Computed values

formula; symmetry; system; functional; remark; result
CuInO2; R3m; (11-20) surface, 3.5 Å film; vdW-DF-cx; -; specific surface energy 0.91 J/m^2
Mo2S3Se; P21/m; atomically thin sheet, 1-layer; r2SCAN+rVV10; doubtful; CBM depth below vacuum 4.06 eV
TiTaC2; P4/mmm; -; PET-MAD-S 1.6 (machine-learned potential); -; ΔE_f -0.95 eV/atom
WMoGe2Si2; Amm2; -; PBE; -; "a-axis length 4.640 angstrom; lattice parameter b 4.647 angstrom; c lattice constant 8.076 angstrom; density ρ 9.177 g cm⁻³; mean nearest-neighbour distance 2.648 angstrom; shortest interatomic distance 2.643 angstrom"
CdZn3S4; -; (11-20) film, about 8 Å thick (on the ordered crystal's own axes), with Se for the outermost S; PBE; -; ionization potential (IP) 6.11 eV
In2GaSb2Bi; Imm2; -; PET-MAD-S 1.6 (machine-learned potential); -; ΔE_f -0.16 eV/atom
FeS; -; sheet; LDA; -; E_vac − E_F 5.05 eV
MgZn3O4; Pm-3m; -; PBEsol; -; ΔE_f -1.75 eV/atom